First-principles data

Zn dissolved in ruthenium monosilicide (RuSi) (#221) (element-rich limits at μi = μi(pure element) or where a vacancy formation energy reaches zero, other compounds neglected) was studied in r2SCAN meta-GGA (remark: this method missed its lab check; may not be converged with the cell's size; this route is in doubt), where its equilibrium activation energy of diffusion by Si vacancies, from its most stable site (Ru-rich) equals 2.28 eV and its equilibrium activation energy of diffusion by Si vacancies, from its most stable site (Si-rich) equals 2.55 eV. Cd dissolved in niobium disilicide (NbSi2) (#180) (element-rich limits at μi = μi(pure element) or where a vacancy formation energy reaches zero, other compounds neglected) was studied in optB86b-vdW on r2SCAN geometries (remark: the same calculation in r2SCAN missed its lab check), where its equilibrium activation energy of diffusion by Si vacancies, from its most stable site (Nb-rich) equals 2.32 eV and its equilibrium activation energy of diffusion by Si vacancies, from its most stable site (Si-rich) equals 3.12 eV. Within RPBE on r2SCAN geometries, Ca dissolved in titanium disilicide (TiSi2) (#63) (element-rich limits at μi = μi(pure element) or where a vacancy formation energy reaches zero, other compounds neglected) (remark: the same calculation in r2SCAN missed its lab check) is found to have an equilibrium activation energy of diffusion by Si vacancies, from its most stable site (Ti-rich) of 0.39 eV and an equilibrium activation energy of diffusion by Si vacancies, from its most stable site (Si-rich) of 2.89 eV. Within RPBE on r2SCAN geometries, Ga dissolved in titanium monosilicide (TiSi) (#62) (element-rich limits at μi = μi(pure element) or where a vacancy formation energy reaches zero, other compounds neglected) (remark: the same calculation in r2SCAN missed its lab check) is found to have an equilibrium activation energy of diffusion by Si vacancies, from its most stable site (Ti-rich) of 3.81 eV and an equilibrium activation energy of diffusion by Si vacancies, from its most stable site (Si-rich) of 5.29 eV.